Computed values

- ThPt2B2C (I4/mmm): r2SCAN meta-GGA modulus of rigidity (G) 101 GPa, elastic modulus 264 GPa